Simulation summary

Formula	Space group	Case	Functional	Calculated smallest direct gap [eV]
tetragonal O4 Si1 Sn1(100) surface	P4̄2₁m	11.3 Å thick layer	HSE06+D3(BJ)-ATM	3.635